First-principles data

| Compound | Symmetry | System | Method | Remark | E_form [eV per atom] |
|---|---|---|---|---|---|
| Lu3Y2LaN6 | C2/m | - | GGA-PBEsol | - | -1.75 |
| Sn3Rh4Y2Mg2Si | Cm | - | BEEF-vdW | doubtful: it includes the strain energy of another functional's geometry | -0.68 |
| Fe3As | P63/mmc | - | MACE-MPA-0 (machine-learned potential) | - | 0.02 |
| AgCs2F4 | I4/mmm | - | PET-MAD-S 1.6 (machine-learned potential) | - | -2.32 |
| ordered InSe0.75S0.25 | - | two-dimensional (2D) nanosheet | r²SCAN | - | -0.67 |
| ZnMgSrGe2 | I-4m2 | - | HSE | doubtful: it includes the strain energy of another functional's geometry | -0.43 |
| IrCs4O4 | C2/m | - | HSE | doubtful: it includes the strain energy of another functional's geometry | -1.14 |
| 1T-palladium diselenide | - | two-dimensional (2D) nanosheet, layer number N = 1 | r²SCAN+D3(BJ) | - | -0.18 |